Simulation summary

Formula, Functional, Remark, Result
AlSb(110) [F-43m] on PtS(100) [P42/mmc], r²SCAN+rVV10, -, work of separation 1.50 J/m²; shortest distance across 2.31 Å; interface dipole -0.08 eV
"crystalline TiN/a-HfO2 interface, with 2 O/nm² at the interface", r²SCAN with HSE06 band edges, a learned potential made the glass; doubtful, hole barrier 3.735 eV
film of Al3Sc(111) on YSi(111) (CrB structure), r²SCAN+rVV10, -, work of separation 2.08 J/m²; work of adhesion (at most twice the metal's surface energy) 2.08 J/m²; contact angle 67 degrees; spacing 2.13 Å
YB2/GaN(0001) metal-semiconductor junction, r²SCAN with HSE06 band edges, this method failed its lab check, electron barrier 0.21 eV; hole barrier 2.94 eV
Sr0.5Ca0.5SnO3–SrHfO3 heterointerface on a (001) Sr0.5Ca0.5SnO3 substrate, a dielectric-dependent hybrid with spin–orbit coupling, -, hole barrier from the first layer into the second -0.279 eV; theoretical first layer's gap 4.622 eV; theoretical second layer's gap 6.322 eV
Cmcm Ta3N5(001) on P-3m1 ZrSe2(0001), r²SCAN+rVV10, -, work of separation 0.48 J/m²; shortest distance across 2.93 Å; interface dipole -0.08 eV
SiC2N4(111) [Pn-3m]/TeO3(0001) [R-3c] stack, r²SCAN+rVV10 with HSE06 band edges, -, valence offset (film less substrate) 2.56 eV; conduction offset (film less substrate) 4.98 eV
PtSi(011) [Pnma] on GeO2(100) [P42/mnm], r²SCAN+rVV10, -, shortest distance across 1.66 Å; interface dipole -1.15 eV
ZrO2(110) [Fm-3m]/OsP2(010) [Pnnm] stack, r²SCAN+rVV10 with HSE06 band edges, -, valence offset (film less substrate) -2.57 eV; conduction offset (film less substrate) 1.04 eV
PtGe(011) [Pnma] on PbZrO3(011) [Pbam], r²SCAN+rVV10, -, shortest distance across 1.79 Å; interface dipole 0.58 eV
β-Al1.5In0.5O3/β-Al0.25In0.25Ga1.5O3 on β-Al0.25In0.25Ga1.5O3(010), a dielectric-dependent hybrid with spin–orbit coupling, this method failed a lab check: barrier for holes, hole barrier from the first layer into the second -0.247 eV
ZnO2H2(001) [P212121] on AlN(10-10) [P63mc], r²SCAN+rVV10, -, work of separation 2.20 J/m²; shortest distance across 1.81 Å; interface dipole 1.30 eV
Nb(110) on Al2O3(0001) (corundum structure), r²SCAN+rVV10 with HSE06 band edges, -, electron barrier 3.97 eV
La2Zr2O7(110) [Fd-3m] on Rh(110) [Fm-3m], r²SCAN+rVV10, an idealized interface; this method failed its lab check, inverse interface capacitance with frozen ions 3.8 m²/F; added equivalent oxide thickness with frozen ions 1.3 Å
Sr4As2O(001) [I4/mmm]/ZnSe(110) [F-43m] stack, r²SCAN+rVV10 with HSE06 band edges, -, valence offset (film less substrate) 1.24 eV; conduction offset (film less substrate) 0.64 eV
LaInO3–SrZrO3 heterointerface on a (001) LaInO3 substrate, a dielectric-dependent hybrid with spin–orbit coupling, this method failed a lab check: barrier for electrons, electron barrier from the first layer into the second 0.493 eV